Crystal; System; Functional; Remark; Minimum Ni-Al distance from the solute [angstrom]; Minimum Ni-Ti distance from the solute [angstrom]; Ni solute Voronoi volume [Å^3]
Ni_Sc substitutional defect at the Al3Sc(111)/Ti(0001) coincidence-lattice interface; most favourable solute site, one atom per 0.87 nm² of interface, 1:4 surface-cell matching, twisted by 0°, Ti lattice strained -1.6% and -1.6%; DFT-r2SCAN; an idealized interface, with no sites tried inside the Ti; 2.55; 3.11; 15.5